Simulation summary

monoclinic GeO6Ti2 (110) surface (#15), 7.7 Å slab by HSEsol -> E_vac − E_VBM 9.2 eV
monoclinic Pb4S4SeSn (010) surface (#8), 6.3 Å slab by DFT (LDA) -> E_vac − E_VBM 4.6 eV
monoclinic AgCaLaTe3 (010) surface (#11), 8.7 Å slab by DFT (LDA) -> E_vac − E_VBM 5.0 eV
ZnGa4As4S (R3m), (11-20) surface, 4.0 Å film by DFT-HSE06 -> E_vac − E_VBM 5.8 eV
Cu2S3Zr, isolated sheet by DFT-PBEsol -> E_vac − E_VBM 5.3 eV
orthorhombic AsCaMgSbSr (110) surface (#36), 8.7 Å slab by HISS -> E_vac − E_VBM 3.5 eV
monoclinic Al3AsB2P4 (010) surface (#8), 7.1 Å slab by DFT-r2SCAN (remark: doubtful: the cell isn't fully relaxed) -> E_vac − E_VBM 5.6 eV
orthorhombic Ga3NP2 (010) surface (#44), 5.5 Å slab by DFT (LDA) -> E_vac − E_VBM 5.7 eV
PbSe2Sn, Se_{Pb}^{0} in a sheet, 36-atom simulation cell by r2SCAN+rVV10 (remark: doubtful) -> E_vac − E_VBM 6.0 eV
monoclinic AsClSe (#12), isolated sheet, 3-layer-thick film by r2SCAN+D3(BJ) -> E_vac − E_VBM 6.1 eV
barium aluminum sulfide (BaAl2S4), thin film exposing the (100) face, thickness ≈ 8 Å, indices referred to the ordered cell, Se substituted for the outermost S by HISS -> E_vac − E_VBM 7.2 eV
rhombohedral Ag2Cl6Zr (11-20) surface (#148), 9.9 Å slab by DFT-HSE06 -> E_vac − E_VBM 7.9 eV
monoclinic CrGe2LiO6 (001) surface (#15), 10.2 Å slab by DFT-PBEsol -> E_vac − E_VBM 5.6 eV
double perovskite Ca2FeO6Re (010) surface, 5.5 Å slab by DFT-r2SCAN (remark: doubtful) -> E_vac − E_VBM 4.8 eV
monoclinic Se4TeZr (#12), isolated sheet, 1L nanosheet by TM -> E_vac − E_VBM 5.7 eV
MgCdSTe (R3m), (11-20) surface, 10.8 Å film by HISS+SOC -> E_vac − E_VBM 5.9 eV
monoclinic CdInLiSe3 (010) surface (#8), 6.3 Å slab by DFT-HSE06 -> E_vac − E_VBM 6.3 eV
rhombohedral AsCdSbSn (11-20) surface (#160), 8.9 Å slab by DFT-HSE06 -> E_vac − E_VBM 5.1 eV
rhombohedral ordered Ba0.5Sr0.5Te (11-20) surface (#160), 9.4 Å slab by TM -> E_vac − E_VBM 4.3 eV
SbGaTe3 (P21/m), sheet, 2 layers by DFT (LDA) -> E_vac − E_VBM 4.9 eV
orthorhombic Al3As4Ga2Sb (010) surface (#44), 6.1 Å slab by DFT-r2SCAN -> E_vac − E_VBM 5.1 eV
monoclinic I4In2Sr (110) surface (#12), 13.3 Å slab by r2SCAN-L -> E_vac − E_VBM 5.4 eV
Ca2Hf3O8 (C2/m), (110) surface, 16.4 Å film by DFT (LDA) -> E_vac − E_VBM 6.3 eV
monoclinic AuLiP2 (010) surface (#12), 4.8 Å slab by DFT-HSE06 -> E_vac − E_VBM 5.0 eV
wolframite-type GaTaO4 (P2/c), (001) surface, 7.4 Å film by DFT (LDA) -> E_vac − E_VBM 6.9 eV
monoclinic ordered HfS1.6Se0.4 (#12), isolated sheet, 2-layer-thick film by HSE06+D3(BJ) -> E_vac − E_VBM 6.7 eV
tetragonal AgLaOSe (100) surface (#129), 8.2 Å slab by DFT-HSE06 -> E_vac − E_VBM 4.1 eV
ilmenite-type zinc metasilicate (11-20) surface (#148), 7.1 Å slab by DFT-r2SCAN -> E_vac − E_VBM 7.3 eV
monoclinic GeSSeSn (#11), isolated sheet, 2-layer-thick film by MS2 -> E_vac − E_VBM 4.9 eV
pyrite-type ruthenium disulphide (110) surface, 3.9 Å slab by DFT-PBEsol -> E_vac − E_VBM 4.8 eV
trigonal BaGaHSn (11-20) surface (#156), 4.5 Å slab by DFT-r2SCAN -> E_vac − E_VBM 3.8 eV
monoclinic As2In5N2Sb (010) surface (#8), 8.0 Å slab by DFT-PBEsol -> E_vac − E_VBM 4.8 eV